Calculated properties

AsH₃ adsorbate on the clean (100) surface of copper, associative (non-dissociative) adsorption at 0.99 nm⁻²
functional: rev-vdW-DF2
minimum As-Cu distance between adsorbate As and surface Cu: 2.41 Å